Calculated properties

crystal  space group  case  theory  remark  ²⁷Al Fermi contact coupling A_iso [MHz]  ²⁷Al dipolar hyperfine coupling b (A_∥ = a_iso + 2b) [MHz]
aluminum nitride (AlN)  -  S-Ge pair (S_N–Ge_Al), charge -1, spin 1/2, about Cs symmetry, nucleus: Al with 4 N at 1.86 to 1.91 Å, 3.18 Å from the atom with the most spin, mean of 2 alike  r2SCAN on HSE06 geometries  the isotropic part lacks core polarization  9.12  0.54
alpha-alumina  R-3c  Y-Y pair (Y_Al–Y_Al), charge +1, spin 1/2, about C1 symmetry, nucleus: Al with 6 O at 1.85 to 1.97 Å, 1.88 Å from the atom with the most spin  PBEsol on HSE06 geometries  the isotropic part lacks core polarization  -11.0  0.56